hexagonal La$_2$O$_3$ (P$\bar{3}$m1), Ge atom occupying a La lattice site complexed with a N atom occupying an O lattice site, charge +3, spin 1/2, on the O site with 4 La at a mean 2.39 Å, about C1 symmetry, nucleus: La with 7 O at 2.30 to 2.82 Å, 3.64 Å from the atom with the most spin | PBEsol on HSE06 geometries (remark: the isotropic part lacks core polarization) | isotropic hyperfine constant a$_{iso}$ of ¹³⁹La: 7.56 MHz | ¹³⁹La dipolar hyperfine term A$_{dip}$ (A∥ = A$_{iso}$ + 2A_dip): 4.77 MHz